Computed values

| Compound | Space group | System | Theory | Remark | Density of states within about 0.4 eV of the Fermi energy [states/eV per atom] |
|---|---|---|---|---|---|
| HfNb7C6Si2 | P3m1, No. 156 | phosphorus substituting for carbon (P_{C}) (site 2 of 6), 4.17% P doping | DFT-HSE06 | - | 0.325 |
| IrPd5 | P-6m2, No. 187 | platinum substituting for palladium (Pt_{Pd}) (site 2 of 3), 1 out of 45 | DFT-r2SCAN | - | 1.673 |
| AlB2-type TiB2 | P6/mmm, No. 191 | zinc substituting for titanium (Zn_{Ti}), 1 out of 8 | r2SCAN+SOC | - | 0.162 |
| NbCuAl2 | P4/mmm, No. 123 | - | r2SCAN+SOC | - | 0.269 |
| ScPtGa | Pnma, No. 62 | - | r2SCAN+SOC | - | 0.440 |
| MgRuSi4 | Fmmm, No. 69 | neutral silicon interstitial (Si_{i}), 24 atoms per supercell | WC | doubtful: the cell, or its vacuum, may be too small for this result | 0.253 |
| Be6NiZn | R-3m, No. 166 | - | DFT (LDA) | - | 0.199 |
| SrZn11 | I41/amd, No. 141 | mercury substituting for zinc (Hg_{Zn}) (site 1 of 3), 1 out of 22 | DFT-HSE06 | - | 0.175 |